Computed values

Within LDA, Al2PAs [P3m1] is found to have a lattice constant a of 3.910 Å, a lattice constant c of 6.428 Å, a density of 3.119 g/cm³, a mean distance to the nearest neighbour of 2.382 Å and a shortest distance between two atoms of 2.366 Å.
Within r2SCAN+SOC, RuPdZnPb [P4mm] (remark: doubtful: it includes the strain energy of another functional's geometry) is found to have a formation energy of 0.0 eV/atom.
Within SevenNet-0 (machine-learned potential), substitutional nitrogen on the oxygen site (site 1 of 2) in barium zirconate [I4/mcm, No. 140] (on 1 of 18 sublattice sites) is found to have a substitution energy of 5.1 eV.
In the lab, TiO2 (rutile, P42/mnm) shows a mean surface energy of 2.2 J/m² (anhydrous surface). A (100) slab of rutile (titanium dioxide) (9.2 Å thick) was studied in Buckingham (force field), where its surface energy equals 2.1 J/m2.
Within r²SCAN, a neutral vacancy on the silicon sublattice (site 1 of 3) in SiSn [Imm2, No. 44] (cell size N_atoms = 30) is found to have a mean outward shift of the defect site's first shell of neighbours of -0.198 Å and a largest shift of a host atom of 0.398 Å.
Within r²SCAN, Br substituting for S (site 5 of 5) in Mg2Zn3S5 [R3m] (6.67% Br) is found to have a lattice constant a of 3.949 Å, a lattice constant c of 47.86 Å, a mean distance from the doped site to its 4 nearest neighbours of 2.703 Å and a change in volume per atom of 3.656 %.
Within PET-MAD-S 1.6 (machine-learned potential), Ga4AlP5 [I-4m2] is found to have an elastic constant C44 of 63.34 GPa, a Poisson's ratio (Hill average) of 0.243, a Vickers hardness (empirical estimate) of 7.355 GPa, a longitudinal speed of sound in a polycrystal of 6.166 km/s, a transverse speed of sound in a polycrystal of 3.594 km/s and an elastic Debye temperature of 435.1 K.
Within LDA, a neutral tin interstitial in TiSnSe4 [P3m1, No. 156] (cell size N_atoms = 24) is found to have a largest spin moment on one atom of 0.000 μB.